1. Co2Al2Pb in P-3m1: PBEsol density of states within about 0.2 eV of the Fermi level 0.706 states/eV per atom
2. Mo₂Al₃ in I4/mmm, (001) biaxial strain, ε = +1.2%: rSCAN density of states within about 0.2 eV of the Fermi level 0.456 states/eV per atom
3. HfTiGe in P4/nmm, +3% biaxial strain in the (110) plane: LDA density of states within about 0.2 eV of the Fermi level 0.800 states/eV per atom
4. SrPd2In in Pmma, +1% biaxial strain in the (001) plane: vdW-DF-cx density of states within about 0.2 eV of the Fermi level 0.404 states/eV per atom